DFT results

[PBEsol] TaW2Mo (C2/c), (001) surface, 4.5 Å film: DOS within ~0.2 eV of E_F = 1.212 states/eV per atom